Computed values

Compound; Space group; System; Theory; Remark; Result; experiment
Pb3Cd2S3Te2; R3m; (11-20) surface, 8.4 Å film; PBEsol; -; E_vac − E_CBM 3.81 eV; -
ScTaRuFe (110) surface; P4mm; 4.4 Å film; PBEsol; -; net spin moment 0.31 μB per atom; -
HfZrN2I2; R3m; -; PBE+D3(BJ); -; "unit-cell parameter a 3.690 Å; length of lattice vector c 31.18 Å; crystal density 7.472 g/cc; average nearest-neighbour interatomic distance 2.449 Å; average spacing between neighboring layers 10.39 Å"; -
Re7B3; P63mc; S substituting for B, 16.7% S; PBE; -; D(E) averaged from about 0.4 eV below to about 0.4 eV above E_F 0.588 states/eV per atom; -
CaZnBiF; P4/nmm; neutral Bi interstitial, 32-atom cell, from the pure elements; LDA; doubtful: it includes the strain energy of another functional's geometry; formation energy 2.01 eV; -
TiTaAl6; P4/mmm; substitutional Pb on the Al site (next to 8 Al and 4 Ta), 1 in 24; PBE; -; "unit-cell parameter a 3.880 Å; length of lattice vector c 8.665 Å; ⟨d_NN⟩ (dopant site, 12-fold coordination) 2.934 Å; relative change in mean atomic volume 2.315 %"; -
GaAl3N3P; P3m1; neutral antisite P on the Al sublattice (next to 1 N), 32-atom cell, from the pure elements; PBE+D3(BJ); doubtful: it includes the strain energy of another functional's geometry; formation energy 0.55 eV; -
TaNbWSi6; P2; substitutional Ge on the Si site (next to 1 Nb, 9 Si, 1 Ta and 3 W), 1 in 24; PBEsol; -; "unit-cell parameter a 4.709 Å; b 6.530 Å; length of lattice vector c 4.737 Å; ⟨d_NN⟩ (dopant site, 14-fold coordination) 2.835 Å; relative change in mean atomic volume 0.468 %"; -
InAlO3; Cm; -; PBE; -; m_e* 0.27 m_0; -
MgCdZn2S4; Amm2; neutral S monovacancy (next to 2 Mg and 2 Zn), 32-atom cell, from the pure elements; PBEsol; -; formation energy 4.01 eV; -
ZrGe3O8; Pmmm; -; PBEsol; -; "unit-cell parameter a 2.970 Å; b 6.429 Å; length of lattice vector c 6.492 Å"; -
β-Sn; I41/amd; (101) surface, 14.2 Å film; WC; doubtful: it includes the strain energy of another functional's geometry; surface energy per unit area 0.44 J/m^2; Sn (I41/amd): mean surface energy 0.685 J/m² (in Sn vapour, wire stretching)
Pt2GeSi (010) surface; P2_1/m; 5.5 Å film; PET-OMAD-S (machine-learned potential); -; surface energy per unit area 1.48 J/m^2; -
MnBi2Se2Te2; P1; -; rVV10; -; largest single-site spin moment (m_max) 4.202 Bohr magnetons; -
chalcopyrite AgInS2; I-42d; Zn substituting for Ag, 12.5% Zn; r2SCAN; -; "unit-cell parameter a 5.848 Å; length of lattice vector c 11.47 Å; ⟨d_NN⟩ (dopant site, 4-fold coordination) 2.388 Å; relative change in mean atomic volume -0.259 %"; -
Na6SbBi (11-20) surface; P-6m2; 13.6 Å film; r2SCAN; doubtful: it includes the strain energy of another functional's geometry; surface energy per unit area 0.41 J/m^2; -
Ti2N2FBr; Pmm2; sheet, 1 layer; SevenNet-0+D3(BJ) (machine-learned potential); -; formation energy -1.84 eV per atom; -
GaAl3As4; Amm2; neutral antisite Al on the Ga sublattice, 64-atom cell, from the pure elements; BLYP+D3; doubtful: it includes the strain energy of another functional's geometry; formation energy -0.69 eV; -
zinc-blende GaP; F-43m; (110) surface, 9.6 Å film; PBE+D3; -; theoretical band gap 0.97 eV; GaP (F-43m): band gap 2.24 eV (p-type)
clinopyroxene MgGeO3 (001) surface; C2/c; 7.6 Å film; PBE; -; E_vac − E_CBM 4.52 eV; -
Y4Hf3ZrO14; R-3m; -; PBE; -; "crystal density 6.894 g/cc; average nearest-neighbour interatomic distance 2.129 Å; unit-cell parameter a 7.438 Å; length of lattice vector c 18.20 Å; average distance from Hf to its 6 nearest neighbors 2.073 Å; average distance from Zr to its 6 nearest neighbors 2.092 Å"; -
Al5P3N2 (11-20) surface; R3m; 7.2 Å film; HSE06; -; theoretical lowest direct band-gap energy E_dir 2.455 eV; -
Ta6SnPb; Pm-3; -; WC; doubtful; D(E) averaged from about 0.4 eV below to about 0.4 eV above E_F 0.895 states/eV per atom; -
Cu2SnS3 (010) surface; Cc; 11.4 Å film; HSE06; -; E_vac − E_CBM 4.65 eV; -